DFT results

Calculations on vacancy-assisted Mn migration in N3Nb4 (#139) (substituting for Nb, as a complex with a vacant Nb site) with optB86b-vdW on r2SCAN geometries (remark: the same calculation in r2SCAN missed its lab check) yield an activation energy of diffusion at a fixed vacancy concentration of 3.11 eV.
Calculations on an In atom occupying an Ir site in amorphous Ir45Ta55 (averaged over the different sites) with PBEsol on r2SCAN geometries (remark: not checked against measurements; a learned potential made the glass; only 2 sites gave a value) yield a substitution energy (against bulk In and bulk Ir) of 1.52 eV.
With DFT-HSE06, we obtain for S on C's site next to interstitial F in 4H-SiC (P63mc) (4H polytype, charge 0, spin 1/2, on the hexagonal site of C, about Cs symmetry, nucleus: Si with 4 C at 1.87 to 1.89 Å, 3.12 Å from the atom with the most spin, mean of 2 alike) (remark: probably depends on the cell's size; rough, as it's sensitive to the k-mesh; the isotropic part lacks core polarization) an isotropic ²⁹Si hyperfine coupling a of -22.1 MHz and an axial ²⁹Si hyperfine coupling b (A∥ = a + 2b) of -1.40 MHz.
With optB88-vdW//rev-vdW-DF2, we obtain for the reaction Al(N(CH3)2)2(Cp)* → Al(N(CH3)2)2* + (Cp)* on Al/Cu-terminated θ-CuAl2(101) (remark: this method puts whole depositions too far uphill; the surface itself rearranges) a reaction energy (each species adsorbed separately) of 0.16 eV.
Calculations on an O atom (of a hydroxyl; neighbours Zn at 2.05 Å (which has 4 O), In at 2.18 Å (6 O), In at 2.22 Å (5 O); H at 1.020 Å; 1.02 Å from the defect) at interstitial H (charge +1; as a hydroxyl; nearest metals Zn at 2.2 Å, In at 2.5 Å, Zn at 2.5 Å, In at 2.5 Å and In at 2.6 Å) in amorphous In-Ga-Zn oxide (In:Ga:Zn = 5:1:6) (1 eV broadening, energy scale calibrated to ZnO's measured peak) with r2SCAN with a full core hole (remark: not checked against measurements; a learned potential made the glass) yield a peak cross-section of the O K-edge absorption (1st of 2 peaks) of 0.58 Mb and a peak cross-section of the O K-edge absorption (2nd of 2 peaks) of 1.58 Mb.
With DFT-r2SCAN, we obtain for an In atom (neighbours O at 2.09, 2.13, 2.20 and 2.36 Å; H at 2.02 Å; nearest metal Ga at 3.01 Å; 1.76 Å from the defect) with the most spin in its sphere at an O vacancy holding one H (charge 0; as H on metal; the missing O was bonded to 3 In; nearest metals In at 1.8 Å, In at 2.0 Å, In at 2.2 Å, Zn at 3.1 Å and Zn at 3.3 Å) in reduced-density amorphous InGaZnO4 (ρ = 4.75 g cm⁻³) (remark: a learned potential made the glass; it may ionize in a larger cell; this form is never the stable one in HSE06) a net s spin on the atom (in its PAW sphere) of 0.084 electrons, a net p spin on the atom (in its PAW sphere) of 0.056 electrons and a net d spin on the atom (in its PAW sphere) of 0.007 electrons.
Calculations on an O atom (bonded to 1 In and 2 Ga; 2.42 Å from the defect) at an O vacancy (charge +2; the missing O was bonded to 3 In and 1 Ga; nearest metals In at 1.9 Å, In at 2.2 Å, Ga at 2.4 Å, In at 2.6 Å and In at 3.3 Å) in amorphous indium gallium oxide with an atomic In:Ga ratio of 3:1 with DFT-r2SCAN (remark: not checked against measurements; a learned potential made the glass; without the cell's charged background, about 0.2 eV higher per unit of positive charge; with the core hole its sign may differ) yield an initial-state O 1s binding-energy shift (relative to its element's mean in the defect-free film) of 0.93 eV and an initial-state O 1s binding-energy shift (relative to the same atom without the defect) of 0.93 eV.
Calculations on K_Mg in normal spinel Al2MgO4 (under the most favourable growth conditions for the dopant, Δμ_K = -2.39 eV and Δμ_Mg = -5.07 eV relative to the elemental phases) with r2SCAN with HSE06 band edges (remark: not converged with the cell's size; not checked against measurements) yield a formation energy with Fermi level at valence band top (charge +1) of 4.51 eV, a formation energy with Fermi level at valence band top (charge -1) of 6.79 eV and a formation energy with Fermi level in mid gap of 3.20 eV.
With r2SCAN with a full core hole, we obtain for an O atom (neighbours Zn at 1.98 Å (which has 4 O), In at 2.19 Å (5 O), In at 2.30 Å (4 O), In at 2.34 Å (6 O); 3.65 Å from the defect) at an O vacancy (charge 0; the missing O was bonded to 2 In and 2 Zn; nearest metals Zn at 1.5 Å, In at 1.9 Å, In at 2.0 Å, Zn at 2.9 Å and Zn at 3.5 Å) in amorphous InGaZnO_x (In/Ga/Zn molar ratio 5/1/3) (broadened by 1 eV, energy scale aligned to the experimental peak of ZnO) (remark: not checked against measurements; a learned potential made the glass; the structure isn't a minimum in HSE06) a peak cross-section of the O K-edge absorption (1st of 3 peaks) of 0.89 Mb, a peak cross-section of the O K-edge absorption (2nd of 3 peaks) of 0.85 Mb and a peak cross-section of the O K-edge absorption (3rd of 3 peaks) of 0.43 Mb.
With LAK with a full core hole on r2SCAN geometries, we obtain for an O atom (neighbours Zn at 1.92 Å (which has 4 O), Zn at 1.94 Å (5 O), Zn at 1.97 Å (5 O), Zn at 2.01 Å (5 O)) in amorphous InGaZnO_x (In/Ga/Zn molar ratio 1/3/6) (quenched structure 5, no defects, broadening of 1 eV, energy axis shifted so the ZnO peak matches experiment) (remark: not checked against measurements; a learned potential made the glass) a peak cross-section of the O K-edge absorption (1st of 3 peaks) of 0.99 Mb, a peak cross-section of the O K-edge absorption (2nd of 3 peaks) of 0.54 Mb and a peak cross-section of the O K-edge absorption (3rd of 3 peaks) of 0.59 Mb.
Calculations on the Al_Hf–Si_Hf center in HfO4Zr (#7) (polar orthorhombic phase, Hf and Zr in alternate (001) planes, charge 0, spin 1/2, about C1 symmetry, nucleus: Zr with 7 O at 2.02 to 2.37 Å, 2.15 Å from the atom with the most spin) with DFT-HSE06 (remark: a lower, rearranged state exists; the isotropic part is numerically unsure by about 3 MHz; the isotropic part lacks core polarization) yield an isotropic ⁹¹Zr hyperfine coupling a of 7.38 MHz.
With PBEsol molecular dynamics, we obtain for one impact of a neutral 25 eV Ne atom on rearranged a-Si3N4 slab with NH2 and NH species (incident along the normal, aimed at a point 0.1 Å from the highest Si atom, on a line that passes 0.60 Å from H 0.7 Å above the top and 0.66 Å from N at the top, slab at 0 K) (remark: not checked against measurements; one trajectory, not a mean; a learned potential made the glass) a number of the slab's bonds left broken (between the atoms that remain, after relaxing) of 2 and a number of new bonds in the slab (between the atoms that remain, after relaxing) of 2.
With TASK, we obtain for an O vacancy with added S near the interface of amorphous Al2O3 on β-Ga2O3(-201) (distance from interface 1 into the amorphous Al2O3: 1.1 Å) (remark: one site in one model; a metastable level in HSE06; the passivant doesn't stay bonded at the defect; includes a wider rearrangement of the stack; the same calculation in HSE06 missed its lab check) a transition level above valence band of β-Ga2O3 (+4/+3) of 1.44 eV.
Calculations on the Mg_In–P_In center in InP (charge -1, C1 symmetry, local vibrational mode: the 14th highest of 14 found about its light atoms, in a phonon gap) with DFT-r2SCAN (remark: further local modes may be missing) yield an angle of the motion from a ⟨110⟩ direction (for the defect's Mg) of 13 degrees.
Calculations on the Mg_Al–N_O center in alpha-Al2O3 (charge +2, atom: O with 1 N at 1.50 Å, 2 Al at 1.91 to 2.01 Å and 1 Mg at 2.07 Å, 1.5 Å from the defect) with HSE06 ΔSCF on r2SCAN geometries (remark: such values missed their lab check) yield a core-level O 1s binding-energy shift (relative to the perfect crystal) of 3.07 eV.
With DFT-r2SCAN, we obtain for Sc on Al sites at the coincidence-matched interface of N-terminated wurtzite AlN(000-1) with Al3Sc(111) (antisite areal density 1/1.16 nm⁻², 4:13 coincidence-site supercell, twisted by 13.9°, with 3.2% and 3.2% strain on AlN) (remark: not checked against measurements; an idealized interface, with no sites tried inside the AlN; the conductor would break within itself first; the fracture surfaces are metastable) a free-surface segregation energy from a substitutional site in bulk Al3Sc (negative if bound) (antisite atom on the Al3Sc fracture surface) of -1.23 eV.